Computed values

| Formula | Theory | Remark | Result |
|---|---|---|---|
| the reaction CHCCHCCH* + O* → CHCCHCC* + OH* on Ru(0001) | harmonic transition-state theory on RPBE//rev-vdW-DF2 | - | log10 of the forward rate constant in s⁻¹ (200 °C, per site at unit coverages) -4.9; log10 of the forward rate constant in s⁻¹ (300 °C, per site at unit coverages) -1.7; log10 of the forward rate constant in s⁻¹ (400 °C, per site at unit coverages) 0.5; log10 of the backward rate constant in s⁻¹ (300 °C, per site at unit coverages) 4.6 |
| splitting of Al(CH3)F* into co-products AlF* and CH3* on the (110) face of molybdenum | harmonic transition-state theory on optB88-vdW//rev-vdW-DF2 | the same calculation in rev-vdW-DF2 missed its lab check on barriers; no saddle, as the path falls straight to the products | log10 of the forward rate constant in s⁻¹ (200 °C) 10.8; log10 of the forward rate constant in s⁻¹ (300 °C) 10.9; log10 of the forward rate constant in s⁻¹ (400 °C) 11.0; log10 of the backward rate constant in s⁻¹ (300 °C, per site at unit coverages) 7.1 |